Simulation summary

PBEsol ΔSCF on r2SCAN+rVV10 geometries run on bare RuAl(110), surface Ru atom (bonded to 6 Al and 4 Ru, and to N of the adsorbate; 0.2 Å above the adsorbate-free surface's top heavy atom) beside intact adsorbed HNEtMe, coverage 1.00 per nm² (remark: its lab check passed, but had no case like this) finished: E_B(Ru 3d5/2) − E_B(substrate Ru 3d5/2) = 0.20 eV
r2SCAN ΔSCF on r2SCAN+rVV10 geometries run on Ru(0001) slab with an ordered (2×2) overlayer of O adatoms in threefold hcp positions (¼ monolayer), Ru atom (bonded to 10 C) of intact adsorbed (2,4-dimethylpentadienyl)(ethylcyclopentadienyl)ruthenium, 0.99 nm⁻² coverage (remark: not checked against measurements; less sure for a transition metal in a compound) finished: core-level Ru 3d5/2 binding-energy shift (relative to Ru bonded to 10 C in gaseous Ru(EtCp)(dmpd), after adding the adsorbate-free surface's work function) = 0.23 eV, initial-state part of the Ru 3d5/2 shift (relative to Ru bonded to 10 C in gaseous Ru(EtCp)(dmpd), after adding the adsorbate-free surface's work function) = 2.13 eV, final-state (screening) part of the Ru 3d5/2 shift (relative to Ru bonded to 10 C in gaseous Ru(EtCp)(dmpd), after adding the adsorbate-free surface's work function) = -1.90 eV
PBEsol ΔSCF on r2SCAN+rVV10 geometries run on bare non-crystalline InGaZnO4, Ru atom (bonded to 10 C, and to Zn of the surface) of intact adsorbed Ru(EtCp)2, 0.86 nm⁻² coverage (remark: not checked against measurements; one small patch, and a learned potential made the glass; a bond of the surface opens; less sure for a transition metal in a compound) finished: core-level Ru 3d5/2 binding-energy shift (relative to Ru bonded to 10 C in gaseous Ru(EtCp)2) = 1.59 eV
r2SCAN ΔSCF on r2SCAN+rVV10 geometries run on Mo(110), with half a layer of O in threefold hollows (2×1), Ru atom (in C8H10O2Ru; bonded to 6 C, and to O and 2 Mo of the surface) of reacted tricarbonyl(2,3-dimethylbutadiene)ruthenium (split into C8H10O2Ru (on Mo and O) and CO (on Mo)), coverage 0.89 per nm² (remark: not checked against measurements; other products may be lower; less sure for a transition metal in a compound) finished: core-level Ru 3d5/2 binding-energy shift (relative to Ru bonded to 7 C in gaseous Ru(dmbd)(CO)3, after adding the adsorbate-free surface's work function) = -1.67 eV, initial-state part of the Ru 3d5/2 shift (relative to Ru bonded to 7 C in gaseous Ru(dmbd)(CO)3, after adding the adsorbate-free surface's work function) = 0.90 eV, final-state (screening) part of the Ru 3d5/2 shift (relative to Ru bonded to 7 C in gaseous Ru(dmbd)(CO)3, after adding the adsorbate-free surface's work function) = -2.57 eV